Computed values

crystal  space group  system  theory  remark  result
rutile GeO2  P42/mnm  Al on Ge's site next to Ga on Ge's site, charge -1, spin 1/2, about Cs symmetry, nucleus: Ge with 6 O at 1.86 to 1.93 Å, 3.32 Å from the atom with the most spin  DFT-HSE06  -  ⁷³Ge quadrupolar coupling constant -22.9 MHz; asymmetry parameter of the electric-field-gradient (EFG) tensor 0.69; N↑ − N↓ in the atom's Voronoi cell -0.001 electrons; integrated p spin density inside the atomic PAW sphere -0.001 electrons
AlN  -  Zn_Al–Ge_Al complex, charge -1, spin 1/2, about C1 symmetry, nucleus: Ge with 4 N at 1.90 to 2.00 Å, part of the defect and with the most spin  DFT-HSE06  this charge is never the stable one  ⁷³Ge quadrupolar coupling constant 41.9 MHz; asymmetry parameter of the electric-field-gradient (EFG) tensor 0.25; N↑ − N↓ in the atom's Voronoi cell 0.278 electrons; atomic s spin population ρs (PAW sphere) 0.136 electrons; integrated p spin density inside the atomic PAW sphere 0.046 electrons; Nd↑ − Nd↓ in the atom's PAW sphere 0.011 electrons